anatase TiO2 (I41/amd), vanadium (V, which isn't a vacancy) on Ti's site, charge 0, spin 1/2, about Cs symmetry, nucleus: Ti with 6 O at 1.90 to 1.99 Å, 3.01 Å from the atom with the most spin, mean of 2 alike / r²SCAN on HSE06 geometries (remark: not checked against measurements) / quadrupole coupling constant eQV_zz/h for titanium-47 4.51 MHz